First-principles data

1. Ta diffusion along the Σ5 (310)[001] symmetric tilt grain boundary in fcc Rh: r²SCAN (remark: this method missed its lab check) segregation energy from its most stable site in bulk Rh (negative if bound) -0.22 eV
2. Ru diffusion along the coincidence interface of Rh(111) with β-Si3N4(0001), matched at 25:3 surface cells, rotated by 30°, Si3N4 strained by 2% and 2%: RPBE (remark: the same calculation in r2SCAN missed its lab check; an idealized interface; not relaxed in its magnetic state) segregation energy from its most stable site in bulk Rh (negative if bound) -0.06 eV